First-principles data

Sc4ZnGa (space group P-6m2), no spin by r2SCAN => ΔH_f -0.40 eV atom⁻¹